Calculated properties

r2SCAN+rVV10 predicts that a surface O atom (bonded to 3 Zr, and to Hf of the adsorbate; 0.6 Å below the adsorbate-free surface's top heavy atom) beside intact adsorbed HfBr4 on hydroxylated monoclinic ZrO2 (-111) facet with 4.5 μ-OH groups per nm² (surface concentration Γ = 0.75 nm⁻²) (remark: a bond of the surface opens) has a shortest bond length O-Zr of 2.24 Å, a longest bond length O-Zr of 2.61 Å and a bond length O-Hf (to the adsorbate) of 2.08 Å.